Calculated properties

fluorinated anatase TiO2(001), with 4.7 terminal F per nm², recoil ejection of TiF from the surface, kick along the outward normal to the group TiF as a whole, which has 4 Ti-O bonds to the surface and whose Ti lies 1.45 Å below the highest atom, 1.28 nm² cell at 0 K, one trajectory after a recoil of 15.42 eV by r2SCAN molecular dynamics → polar angle of the TiFO flight direction upon escape from the surface 7 deg, E_∥ of TiFO as it clears the surface 0.02 eV, kinetic part of the TiFO rovibrational energy at escape 0.38 eV, slab kinetic energy at the moment of TiFO escape 1.75 eV, largest slab-atom displacement at the moment the ejected TiFO comes clear 0.64 Å
adsorbate-free β-Mo2N(001), etch step CF4(g) → CF3 (on 3 Mo) + F (on 1 Mo) (CF4 breaking its C-F bond), in-plane supercell area: 1.44 nm2 by RPBE//r2SCAN+rVV10 (remark: not checked against measurements; its electronic state is in doubt; r2SCAN+rVV10's magnetism here may be an artefact; the surface is metastable, as it has a lower form) → reaction barrier with respect to the adsorbed reactant 0.95 eV, ΔE_TS (relative to the separated reactants) 1.21 eV, reverse barrier 2.66 eV, effective activation energy E_a,eff (largest uphill climb from any state to a later one) 1.21 eV
hydroxylated alpha-Al2O3 (0001) carrying 15.3 × 10¹⁴ bridging OH/cm², band of the bend of CH bonded to two C and Ru (mixed with the C-C stretch of CH bonded to two C and Ru; the 3rd highest in wavenumber of 5 such; 3 modes per cell) at the reacting site after the step O-H* + Ru(EtCp)2 → O-Ru(EtCp)* + EtCpH, slab model with a cell area of 1.4 nm² by GGA-PBEsol (remark: not checked against measurements; the product may have lower forms; rough, from few k-points) → infrared band strength per cell, summed over the two in-plane axes 19 km/mol
AlAs [F-43m, No. 216], As PKA, PKA coordinated by 4 Al, 144-atom supercell, 0 K, recoil about 3° off [110] and 33° from the direction to a bonded neighbor, impact parameter 0.2 Å with the As atom 4.0 Å ahead, single trajectory, PKA energy 32.6 eV by r2SCAN molecular dynamics → PKA displacement at t = 678.64 fs 1.58 Å, PKA displacement at t = 1013.89 fs 0.50 Å